Computed values

Q: What does band alignment (HSE06, as a correction to r2SCAN+rVV10) give for the Li2TiSnO2(AsO4)2 (001) surface (P21/m) (against: Si) (remark: from the mean of two faces 0.6 eV apart; about 1.2 eV more on a face of like energy)?
A: The HSE06 hole injection barrier from silicon at the most stable surface is 2.38 eV.

Q: What does band alignment (HSE06, as a correction to r2SCAN+rVV10) give for the CaSnF6 (102) surface (P42/mcm) (remark: about 0.3 eV more on a face of like energy)?
A: The HSE06 hole injection barrier from silicon at the most stable surface is 5.90 eV.